{"formula": "c-indium oxide", "case": "arsenic at the oxygen position, BTE-RTA, T = 300 K, off-centre As with q = +1, n_def = 1 × 10^20 cm^-3, phonon–electron scattering omitted", "xc": "HSE06 (partly with r2SCAN force constants) + T-matrix and Boltzmann transport", "remark": "the same calculation in r2SCAN missed its lab check on dopants that give free carriers; the defect's scattering is probably a little low", "phonon frequency at 50% thermal conductivity accumulation [THz]": 1.2, "phonon mean-free-path threshold below which 50% of heat conduction occurs [nm]": 180}